First-principles data

HfO₂:Sr (3.12 cat%) in the monoclinic P21/c phase with compensating V_O on 1.56% of sites (clamped to the polar phase's (001) plane at +3% biaxial strain, in its own lowest orientation, one quasi-random Hf31SrO63 cell) was studied in r²SCAN+rVV10, where its Bader charge of Sr (average) equals 1.59 e, its Bader charge of Hf (average) equals 2.72 e and its Bader charge of O (average) equals -1.36 e.

Within r²SCAN+rVV10, monoclinic (P21/c) Hf0.5Zr0.5O2 with Sr on 6.25% of the cation sites and compensating vacancies on 3.12% of the O sites (stress-free, one quasi-random Hf15Zr15Sr2O62 cell) is found to have a Bader charge of Sr (average) of 1.60 e, a Bader charge of Hf (average) of 2.71 e, a Bader charge of Zr (average) of 2.67 e and a Bader charge of O (average) of -1.35 e.

Within r²SCAN+rVV10, polar orthorhombic (Pca21) ZrO2 with Sr on 6.25% of the cation sites and compensating vacancies on 3.12% of the O sites ((111) film at -2% biaxial strain, one quasi-random Zr30Sr2O62 cell) is found to have a Bader charge of Sr (average) of 1.60 e, a Bader charge of Zr (average) of 2.68 e and a Bader charge of O (average) of -1.35 e.

antipolar orthorhombic (Pbca) Hf₀.₅Zr₀.₅O₂ doped with 9.38 cat.% Sr, charge-compensated by oxygen vacancies on 4.69% of the O sites (stress-free, one quasi-random Zr15Hf14Sr3O61 cell) was studied in r²SCAN+rVV10, where its Bader charge of Sr (average) equals 1.60 e, its Bader charge of Hf (average) equals 2.71 e, its Bader charge of Zr (average) equals 2.68 e and its Bader charge of O (average) equals -1.36 e.

Within r²SCAN+rVV10, non-polar orthorhombic (Pbcn) HfO2 with Sr on 3.12% of the cation sites and compensating vacancies on 1.56% of the O sites (stress-free, one quasi-random Hf31SrO63 cell) is found to have a Bader charge of Sr (average) of 1.61 e, a Bader charge of Hf (average) of 2.73 e and a Bader charge of O (average) of -1.37 e.

Within r²SCAN+rVV10, polar orthorhombic (Pca21) ZrO2 with Sr on 3.12% of the cation sites and compensating vacancies on 1.56% of the O sites (clamped to the polar phase's (111) plane at +3% biaxial strain, in its own lowest orientation, one quasi-random Zr31SrO63 cell) is found to have a Bader charge of Sr (average) of 1.59 e, a Bader charge of Zr (average) of 2.69 e and a Bader charge of O (average) of -1.35 e.

P42/nmc-phase Hf₀.₅Zr₀.₅O₂ whose cation sites are 3.12% Sr and whose O sites are 1.56% vacant, the vacancies compensating the dopant (clamped to the polar phase's (111) plane at -3% biaxial strain, in its own lowest orientation, one quasi-random Zr16Hf15SrO63 cell) was studied in r²SCAN+rVV10 (remark: the tetragonal cell is distorted, and is tetragonal only on average), where its Bader charge of Sr (average) equals 1.59 e, its Bader charge of Hf (average) equals 2.72 e, its Bader charge of Zr (average) equals 2.68 e and its Bader charge of O (average) equals -1.35 e.

Within r²SCAN+rVV10, antipolar orthorhombic (Pbca) HfO2 with Sr on 6.25% of the cation sites and compensating vacancies on 3.12% of the O sites (stress-free, one quasi-random Hf30Sr2O62 cell) is found to have a Bader charge of Sr (average) of 1.60 e, a Bader charge of Hf (average) of 2.72 e and a Bader charge of O (average) of -1.37 e.

Hf₀.₅Zr₀.₅O₂:Sr (6.25 cat%) in the monoclinic P21/c phase with compensating V_O on 3.12% of sites (clamped to the polar phase's (001) plane at 0% biaxial strain, in its own lowest orientation, one quasi-random Hf15Zr15Sr2O62 cell) was studied in r²SCAN+rVV10, where its Bader charge of Sr (average) equals 1.60 e, its Bader charge of Hf (average) equals 2.71 e, its Bader charge of Zr (average) equals 2.67 e and its Bader charge of O (average) equals -1.35 e.

Within r²SCAN+rVV10, polar Pca2₁ HfO₂ containing Sr on 6.25% of cation sites together with compensating O-site vacancies on 3.12% of O sites ((111) film at 0% biaxial strain, one quasi-random Hf30Sr2O62 cell) is found to have a Bader charge of Sr (average) of 1.59 e, a Bader charge of Hf (average) of 2.72 e and a Bader charge of O (average) of -1.37 e.